DFT results

CB electrons in aluminum arsenite (AlAsO3) (R-3) was studied in r²SCAN with spin–orbit coupling, where its Seebeck coefficient (1e+18 cm⁻³ doping, 900 K) equals -786 μV K⁻¹, its Seebeck coefficient (1e+19 cm⁻³ doping, 900 K) equals -588 μV K⁻¹, its Seebeck coefficient (1e+20 cm⁻³ doping, 900 K) equals -390 μV K⁻¹ and its Seebeck coefficient (1e+21 cm⁻³ doping, 900 K) equals -191 μV K⁻¹.